Simulation summary

r²SCAN run on LaPd2P2 (I4/mmm) finished: V/N = 17.6 Å³/atom
r²SCAN run on LiH3As2O7 (C2/m) finished: V/N = 10.3 Å³/atom
r²SCAN run on Cs3V5O14 (P31m) finished: V/N = 17.4 Å³/atom
r²SCAN run on Na7LiO4 (P-43m) finished: V/N = 13.2 Å³/atom
r²SCAN run on ReGa2Al (P4_2/mnm) finished: V/N = 18.4 Å³/atom
r²SCAN run on BaPd3In2 (P6mm) finished: V/N = 22.0 Å³/atom
r²SCAN run on KVMoO6 (P-1) finished: V/N = 14.5 Å³/atom
r²SCAN run on Ac(CN2)Cl (P2_1/m) finished: V/N = 17.4 Å³/atom